gas-phase reaction Ru(PhEt)(chd) → Ru(PhEt) + chd, PhEt: ethylbenzene, chd: 1,3-cyclohexadiene by a collision-limit estimate on ωB97M-V//PBE0-D3(BJ) with Lindemann falloff (remark: not checked against measurements; unsure, as CCSD(T) disagrees; the products need a change of spin) -> lg(k_upper / s⁻¹) at 300 °C, 100 Pa of N2 -9.6
gas-phase reaction TaCp(CO)4 → TaCp(CO)3 + CO by a collision-limit estimate on CCSD(T)//PBE0-D3(BJ) with Lindemann falloff (remark: not checked against measurements; a ground state's spin is unsure; the products need a change of spin) -> lg(k_upper / s⁻¹) at 300 °C, 100 Pa of N2 0.4
gas-phase reaction CH3C(CH2)CCH → CH2C(CH2)CCH + H by a collision-limit estimate on ωB97M(2)//PBE0-D3(BJ) with Lindemann falloff (remark: not checked against measurements) -> lg(k_upper / s⁻¹) at 300 °C, 100 Pa of N2 -18.0
gas-phase reaction Co(EtCp)2 → Co + [CH3][CH2][C]1[CH][CH][CH][CH]1[CH]1[CH][CH][CH][C]1[CH2][CH3] by transition-state theory on r²SCAN-D4//PBE0-D3(BJ) with Lindemann falloff (remark: the same calculation in ωB97M-V missed its lab check on main-group rates; the saddle lies below the separated products; a ground state's spin is unsure; a bond opens before this saddle, over an unknown barrier; the products need a change of spin) -> lg(k_upper / s⁻¹) at 300 °C, 100 Pa of N2 -26.2